Simulation summary

With r²SCAN+rVV10, we obtain for a normal As-As bond close to the interface between Al2O3 and the As-terminated In0.5Ga0.5As(001) surface (1.2 Å into the In0.5Ga0.5As from interface 2, the lower As-terminated (001) face of In0.5Ga0.5As against Al2O3, total charge 0, reaction: among the atoms of As-As + HF, a step that breaks As-H, As-As and Al-F and forms As-As, As-H, Al-O, Al-F, O-Al and Al-F) (remark: one path at one site in one model; not checked against measurements) an initial-state energy, E_IS, with the lone neutral site and HF in the gas phase as the energy zero of -1.09 eV and a FS energy referenced to the separated reactants, neutral site and gas-phase HF of -2.05 eV.
With RPBE, we obtain for a regular Si-Si bond near the interface of SiO2 on relaxed Si0.25Ge0.75(001) (0.7 Å into the Si0.25Ge0.75 from interface 2, total charge 0, reaction: Si-Si + HF → Si-F + H-Si) (remark: one path at one site in one model; an end point may not be fully relaxed; not checked against measurements) an initial-state energy, E_IS, with the lone neutral site and HF in the gas phase as the energy zero of 0.34 eV, an E_TS relative to neutral site + HF(g) of 1.96 eV and a FS energy referenced to the separated reactants, neutral site and gas-phase HF of 0.44 eV.
Calculations on a regular Si-O bond near the interface of HfO2/SiO2 on Si(110) (1.0 Å into the amorphous SiO2 from interface 1, the upper (110) face of Si against SiO2, total charge 0, reaction: among the atoms of Si-O + HF, a step that breaks O-H and F-H and forms O-H, Si-F, O-Hf and Si-F) with HISS (remark: one path at one site in one model; an end point may not be fully relaxed; not checked against measurements) yield an initial-state energy, E_IS, with the lone neutral site and HF in the gas phase as the energy zero of 0.02 eV and a FS energy referenced to the separated reactants, neutral site and gas-phase HF of 0.54 eV.
Calculations on oxygen vacancy near the interface of germanium (001) with GeO2 (2.1 Å into the amorphous GeO2 from interface 1, total charge 0, reaction: Ge-Ge + HF → Ge-F + H-Ge) with DFT (r2SCAN) (remark: one path at one site in one model; the reactants have a lower arrangement; not checked against measurements) yield an initial-state energy, E_IS, with the lone neutral site and HF in the gas phase as the energy zero of -0.25 eV.